Simulation summary

YSrF5 in P4/mmm, no. 123; vdW-DF3-opt2; calculated direct gap Eg,dir 6.403 eV
InGa3N3Sb in P3m1; PET-MAD-S 1.6 (machine-learned potential); volume 17 Å^3/atom